Calculated properties

a-InGaZnO4 (low density, 5.53 g/cc), Ga atom (bonded to 4 O; 3.46 Å from the defect) at an O vacancy holding one H (charge +1; as H on metal; the missing O was bonded to 2 In and 1 Zn; nearest metals In at 1.9 Å, In at 2.0 Å, In at 3.2 Å, Zn at 3.4 Å and In at 3.4 Å) | LAK on r2SCAN geometries (remark: such values missed their lab check; a learned potential made the glass; includes a lasting rearrangement of the glass) | quadrupole coupling C_Q of ⁷¹Ga -15.3 MHz